According to r²SCAN, CoRh2Ir (Cm) has a Co spin moment magnitude (with SOC) of 2.07 μ_B.
At the r²SCAN level, monoclinic YZn$_3$Ga$_2$ (C2/m, monoclinic) shows a real part of the dielectric function at 633 nm of 1.0 and an ε$_2$ at 633 nm of 29.
At the r²SCAN shifted to the HSE06 gap level, KClF (I4/mmm) shows a static refractive index n(0) of 1.66, an ion-clamped dielectric constant of 2.74, an index of refraction at 589 nm of 1.70, a long-wavelength birefringence of 0.549, an optical birefringence at 589 nm of 0.630 and a direct-transition absorption onset at α = 1 × 10⁴ cm⁻¹ of 5.04 eV.
At the r²SCAN level, GdYV2O8 (I-4m2) shows an average Bader charge of Gd of 2.25 e, an average Bader charge of Y of 2.32 e, an average Bader charge of V of 2.27 e and an average Bader charge of O of -1.14 e.
At the r²SCAN level, monoclinic CrV$_2$S$_4$ (C2/m, monoclinic) shows a stiffness coefficient c$_{46}$ of 11.5 GPa.
At the r²SCAN+rVV10 level, the Mössbauer hyperfine parameters of 151Eu in rhombohedral Eu$_2$PBr (R$\bar{3}$m, rhombohedral) shows a Eu IS vs. EuF$_3$ of -10.0 mm/s, a Eu quadrupole coupling constant of 7.17 mm/s, an electric field gradient (EFG) V$_{zz}$ at europium nuclei of 5.70 ×10²¹ V/m² and an EFG asymmetry parameter η at the Eu site of 0.00.
According to r²SCAN, cubic K$_2$CeTeO$_6$ (Fm$\bar{3}$m, cubic) has a Pugh's ductility index (B/G) of 1.80, a P-wave velocity V$_P$ of 6.89 km/s, a v$_t$ of 3.89 km/s, an average elastic wave velocity v$_m$ of 4.33 km/s, a Debye temperature of 529 K and a minimum lattice thermal conductivity of 1.4 W/mK.
At the r²SCAN level, orthorhombic Zr$_2$CdIn (Cmmm, orthorhombic) shows an average volume per atom of 21.6 Å³ per atom.
At the r²SCAN+U level, rhombohedral Cr$_3$Nb(PO$_4$)$_6$ (R3, rhombohedral) shows a number of electrons in occupied 3d states per Cr atom of 3.9, a band center ε_3d − E$_{VBM}$ of occupied Cr states of -3.58 eV, a number of electrons in occupied 4d states per Nb atom of 2.5, a band center ε_4d − E$_{VBM}$ of occupied Nb states of -5.13 eV, a number of electrons in occupied 3p states per P atom of 1.0 and a band center ε_3p − E$_{VBM}$ of occupied P states of -5.60 eV.
According to r²SCAN+rVV10, monoclinic K$_3$NdY$_2$Se$_6$ (C2/m, monoclinic) has a heat of formation of -2.05 eV per atom.
At the r²SCAN+rVV10 level, hexagonal La$_3$CSb (P6$_3$/mmc, hexagonal) shows a bare intraband plasma frequency ħω_p of 2.58 eV, an unscreened plasma energy (minimum over polarisation directions) of 2.46 eV, a lowest plasmon energy of 11.77 eV, a solar energy absorption of an opaque layer of 56 %, a T$_{vis}$ of a 10 nm film of 36 % and a width of the hyperbolic frequency range of 0.00 eV.
According to r²SCAN+rVV10, orthorhombic K$_4$ICl$_3$ (Cmmm, orthorhombic) has a computed direct band gap of 4.65 eV and a computed E$_g$ (with SOC) of 4.47 eV.
According to r²SCAN, tetragonal Y$_4$Rh$_5$In (P4/mmm, tetragonal) has an Im ε$_{inter}$ at ħω = 0.5 eV of 81, an Im ε$_{inter}$ at ħω = 0.75 eV of 42, an Im ε$_{inter}$ at ħω = 1 eV of 30, an Im ε$_{inter}$ at ħω = 1.25 eV of 20, an Im ε$_{inter}$ at ħω = 1.5 eV of 16 and an Im ε$_{inter}$ at ħω = 2 eV of 11.
At the r²SCAN level, CaY2Pt (Cmcm) shows a net spin magnetisation including spin-orbit coupling of 1.09 μB per formula unit.
At the r²SCAN+rVV10 level, monoclinic NaTlNpTe$_3$ (P2$_1$/m, monoclinic) shows a heat of formation of -0.93 eV per atom.
At the r²SCAN level, Ba4Nb4O11 (P4/mmm) shows a Ba 5d PDOS at E$_F$ (states/eV/Ba atom) of 0.053, a Nb 4d PDOS at E$_F$ (states/eV/Nb atom) of 0.85 and an O 2p PDOS at E$_F$ (states/eV/O atom) of 0.045.
According to r²SCAN, monoclinic OsRbCs2O4 (C2, #5) has a Weiss temperature θ$_W$ of 1.1 K.
According to r²SCAN+rVV10, cubic Cs$_2$AgLaBr$_6$ (Fm$\bar{3}$m, cubic) has an electric field gradient (EFG) V$_{zz}$ at cesium nuclei of 0.00 ×10²¹ V/m², an electric field gradient (EFG) V$_{zz}$ at silver nuclei of 0.00 ×10²¹ V/m², an electric field gradient (EFG) V$_{zz}$ at lanthanum nuclei of 0.00 ×10²¹ V/m², an electric field gradient (EFG) V$_{zz}$ at bromine nuclei of 9.20 ×10²¹ V/m², an EFG asymmetry parameter η at the Br site of 0.00 and a magnitude of the Br quadrupole coupling constant of 68.6 MHz.
At the r²SCAN level, Sc2Zr3Rh2 (C2/m) shows a number of electrons in occupied 3d states per Sc atom of 1.7, an E$_F$-referenced center of mass of the occupied Sc 3d partial DOS of -1.40 eV, a number of electrons in occupied 4d states per Zr atom of 3.1, an E$_F$-referenced center of mass of the occupied Zr 4d partial DOS of -1.94 eV, a number of electrons in occupied 4d states per Rh atom of 8.3 and an E$_F$-referenced center of mass of the occupied Rh 4d partial DOS of -3.20 eV.
At the r²SCAN+U level, Ca2FeO4 (Pbam) shows a computed band-gap energy of 0.00 eV.
At the r²SCAN level, MgNbNi2 (P4/mmm) shows a N(E$_F$) of 0.60 per eV per atom.
According to r²SCAN shifted to the HSE06 gap, Mg2Ta2O7 (P-1) has a direct-transition absorption onset at α = 1 × 10⁴ cm⁻¹ of 5.83 eV, a computed absorption threshold measured from the band-gap energy of 0.25 eV, a direct-transition absorption onset at α = 10 × 10⁴ cm⁻¹ of 5.96 eV, an absorption coefficient at 589 nm from direct transitions of 0.00 per μm and an ideal solar cell efficiency for a 0.5 μm thick absorber with direct absorption only of 0.0 %.
At the r²SCAN with spin–orbit coupling level, orthorhombic LaMoB$_4$ (Pbam, orthorhombic) shows a SOC-corrected r2SCAN band gap of 0.29 eV.
According to r²SCAN+rVV10, RbKSnSe3 (P-1) has a Bader volume averaged over Rb sites of 29.4 Å³, a Bader volume averaged over K sites of 22.7 Å³, a Bader volume averaged over Sn sites of 21.5 Å³ and a Bader volume averaged over Se sites of 43.6 Å³.